[r2SCAN molecular dynamics] rearranged amorphous Si₃N₄ with F and NH, recoil ejection of SiF from the surface, kick along the outward normal to the group SiF as a whole, which has 3 Si-N bonds to the surface and whose Si lies 1.49 Å below the highest atom, 1.16 nm² cell at 0 K, one trajectory after a recoil of 16.52 eV (remark: a learned potential made the glass): outward normal displacement Δz of SiF at 81.41 fs = 3.52 Å, outward normal displacement Δz of SiF at 103.91 fs = 4.03 Å
[r2SCAN molecular dynamics] F-modified H-Si(111) (originally one H on each top Si, 5.2 F/nm² in place of H), recoil ejection of SiF from the surface, kick along the outward normal to the group SiF as a whole, which has 3 Si-Si bonds to the surface and whose Si lies 1.62 Å below the highest atom, 1.15 nm² cell at 0 K, one trajectory after a recoil of 7.459 eV: outward normal displacement Δz of SiF at 10.3 fs = 0.56 Å, outward normal displacement Δz of SiF at 20.8 fs = 1.04 Å, outward normal displacement Δz of SiF at 34.3 fs = 1.52 Å, outward normal displacement Δz of SiF at 52.3 fs = 2.01 Å, outward normal displacement Δz of SiF at 76.3 fs = 2.53 Å, outward normal displacement Δz of SiF at 106.3 fs = 3.01 Å